Calculations on Ga<sub>5</sub>Ni<sub>2</sub>RhRu<sub>2</sub> (R-3m) (lattice fixed to that of Ru<sub>2</sub>RhNi<sub>2</sub>Al<sub>5</sub>) with r2SCAN-L yield a calculated band gap E<sub>g</sub> of 0.0 eV.

Calculations on C<sub>20</sub>H<sub>10</sub>N<sub>2</sub> (P-1) (P = 6 GPa) with evGW0@r2SCAN yield a calculated band gap E<sub>g</sub> of 1.8 eV.

Calculations on Al<sub>7</sub>P<sub>6</sub>Sb (Cm) (P = 1 GPa) with r2SCANh yield a calculated band gap E<sub>g</sub> of 1.3 eV.

Calculations on In<sub>5</sub>Cu (P4/mmm) (biaxially strained by -3% in the (100) plane) with LDA yield a calculated band gap E<sub>g</sub> of 0.0 eV.

With r²SCAN, we obtain for Cr6CSe2 (C2/m) a calculated band gap E<sub>g</sub> of 0.0 eV.

Calculations on Sn2VS4Te2 (Cm) with MS1 yield a calculated band gap E<sub>g</sub> of 0.0 eV.

With revTPSS, we obtain for InCuAl<sub>2</sub>O<sub>5</sub> (P3m1) (lattice fixed to that of Sc<sub>2</sub>CuInO<sub>5</sub>) a calculated band gap E<sub>g</sub> of 0.0 eV.

Calculations on LiS<sub>8</sub> (Cm) with HSE yield a calculated band gap E<sub>g</sub> of 0.0 eV.